Computed values

At the TASK on r2SCAN geometries level, MgZnO2 (Pmc21) with Nb on 6.25% of the Mg sites (1.3×10²¹ cm⁻³) (ordered alloy, periodic array of neutral dopants, at the undoped r2SCAN lattice, no spin-orbit coupling) (remark: the same calculation in HSE06 missed its lab check) shows a calculated change in the band gap on doping (between the host-like band edges) of -0.097 eV.

At the TASK on r2SCAN geometries level, crystalline Si3Ge (P-4m2) with 2.5×10²⁰ cm⁻³ of N impurities at 0.694% Si-site occupancy (ordered alloy, periodic array of neutral dopants, site beside 4 Si, at the undoped r2SCAN lattice, site symmetry m, no spin-orbit coupling) (remark: not checked against measurements; other states lie between the host-like edges) shows a calculated change in the band gap on doping (between the host-like band edges) of 0.017 eV.

According to LAK on r2SCAN geometries, bulk CdTe (F-43m) in which 6.25% of the cadmium sites are occupied by aluminum (impurity density 9.0×10²⁰ cm⁻³) (periodic array of neutral dopants, at the undoped r2SCAN+rVV10 lattice, no spin-orbit coupling) (remark: the same calculation in HSE06 missed its lab check) has a calculated change in the band gap on doping (between the host-like band edges) of -0.027 eV.

According to LAK on r2SCAN geometries, bulk ZnSe (F-43m) in which 3.12% of the zinc sites are occupied by aluminum (impurity density 6.9×10²⁰ cm⁻³) (periodic array of neutral dopants, at the undoped r2SCAN lattice, no spin-orbit coupling) (remark: the same calculation in HSE06 missed its lab check) has a calculated change in the band gap on doping (between the host-like band edges) of 0.004 eV.